{"compound": "Rh4 Sc4 Y5", "space_group": "I4/m", "system": "(110) facet, 8.3 Å film", "method": "HSE06", "computed band gap [eV]": 0.00}
{"compound": "orthorhombic magnesium germanium nitride", "system": "Ga replacing Ge, 1 in 8", "method": "MVS", "net spin moment of the cell [μB]": 0.923, "largest spin moment on one atom [μB]": 0.147}
{"compound": "Cl1 Cs3 F2", "space_group": "P-3m1", "method": "r2SCAN+rVV10", "remark": "doubtful", "hole mass (harmonic mean over directions) [m_e]": 3.993}
{"compound": "Ga2 In2 P3 Sb1", "space_group": "P3m1", "method": "r²SCAN", "lattice constant a [Å]": 8.218, "lattice constant c [Å]": 13.72}
{"compound": "Ag8CuIn3", "space_group": "P3m1", "system": "neutral Ag vacancy (site 6 of 8), 48-atom cell", "method": "r²SCAN", "mean outward shift of the defect site's first shell of neighbours [Å]": -0.045}
{"compound": "Cd3 Mg1 S3 Se1", "space_group": "Pmmm", "method": "r²SCAN", "volume [Å³ per atom]": 20.4}
{"compound": "SnGeO4", "space_group": "Pmmm", "system": "(001) surface, 9.8 Å film", "method": "PBEsol", "surface energy [J/m²]": 1.07}
{"compound": "Pt4In", "space_group": "I4/m", "system": "(100) surface, 9.4 Å film", "method": "HSE06", "work function [eV]": 4.98}
{"compound": "Sr2PdCu4Sb3", "space_group": "C222", "system": "Bi substituting for Sb (4-fold site), 1 in 9", "method": "HSE06", "substitution energy [eV]": 0.48}
{"compound": "Co4 Mn1 Pd1", "space_group": "P2/m", "system": "(110) facet, 8.9 Å film", "method": "PBEsol", "mean distance to the nearest neighbour [Å]": 2.397, "distance between the film's outermost nuclei [Å]": 7.581, "shortest distance between two atoms [Å]": 2.298}
{"compound": "ordered Mg0.75Hg0.25S", "space_group": "P-43m", "system": "Bi replacing Mg, 1 in 12", "method": "r2SCAN+D3(BJ)", "computed widest gap near the Fermi level [eV]": 1.901, "computed gap between filled and empty levels [eV]": 0.000}
{"compound": "HgAlGaSe2", "space_group": "C2/m", "method": "AK13", "remark": "doubtful", "hole mass (harmonic mean over directions) [m_e]": 1.593}